DFT results

Q: What does r²SCAN+rVV10 give for a C atom (in C12H31MoN4; bonded to 3 H and C; C-C 1.53 Å; one of 3 alike) of the adsorbed product of the step O-H* + Mo(NtBu)2(NMe2)2 → O-Mo(NtBu)(NHtBu)(NMe2)2* on silanol-terminated SiO2 (α-cristobalite, (101) face) with 4.9 single ≡Si–OH sites per nm² (coverage 0.61 per nm²) (remark: the product may have lower forms)?
A: The bond distance R(C–H) is 1.09 angstrom and the z − z(top heavy atom of the adsorbate-free surface) is 3.1 angstrom.

Task: estimate the r²SCAN+rVV10 result for a C atom (in C3H9Si; bonded to 3 H and Si; one of 3 alike) of reacted SiHMe3 (split into C3H9Si (on O) and H (on Ru)) on O-precovered Ru(0001) (0.25 ML, hcp sites, 2×2) (coverage 0.99 per nm²) (remark: other products may be lower).
Answer: bond distance R(C–H) 1.09 angstrom, bond distance R(C–Si) 1.86 angstrom and z − z(top heavy atom of the adsorbate-free surface) 2.5 angstrom

Task: estimate the r²SCAN+rVV10 result for a C atom (bonded to H and 2 C) of intact adsorbed acetylacetone (enol) on p(2×2) asymmetric-dimer reconstruction of clean Si(100) (coverage 0.85 per nm²) (remark: at best metastable, as a reacted form is lower).
Answer: bond distance R(C–H) 1.08 angstrom, d_min(C–C) 1.34 angstrom, upper end of the C–C bond-length range 1.50 angstrom and z − z(top heavy atom of the adsorbate-free surface) 2.3 angstrom

Q: What does r²SCAN+rVV10 give for a C atom (in C3H9Si; bonded to 3 H and Si; one of 3 alike) of reacted SiMe3Cl (split into C3H9Si (on N) and Cl (on Hf)) on aminated m-HfO2(001) with 3.8 bridging NH2/nm² and 3.8 bridging OH/nm² (coverage 0.95 per nm²) (remark: the surface is metastable, as it has a lower form; other products may be lower)?
A: The bond distance R(C–H) is 1.09 angstrom, the bond distance R(C–Si) is 1.86 angstrom and the z − z(top heavy atom of the adsorbate-free surface) is 3.5 angstrom.